DFT results

- gas-phase silylation Rh(hfac)(CO)2 + SiH4 → Rh(SiH3)(CO)2 + Hhfac, Hhfac: hexafluoroacetylacetone (enol), hfac: hexafluoroacetylacetonate: r2SCAN-D4//ωB97X-D3(BJ) (remark: not checked against measurements) reaction enthalpy at 298 K 123.5 kJ/mol
- protolytic elimination of HCl from SiHCl3 + CH3OH to form SiHCl2OCH3 in the gas phase: PW6B95-D3(BJ)//ωB97X-D3(BJ) reaction enthalpy at 298 K -24.7 kJ/mol
- gas-phase reaction Ir(Me-amd)(CO) + HCl → IrH(Me-amd)Cl(CO), Me-amd: N,N'-dimethylacetamidinate: PW6B95-D3(BJ)//ωB97X-D3(BJ) (remark: the same calculation in ωB97M-V missed its lab check on transition metals' reaction enthalpies) reaction enthalpy at 298 K -204.6 kJ/mol
- gas-phase reaction CH3N(CH3)CH2CH2NCH2 → HN(CH3)2 + CH2CHNCH2: optB88-vdW//PBE0-D3(BJ) (remark: not checked against measurements) reaction enthalpy at 298 K 56.6 kJ/mol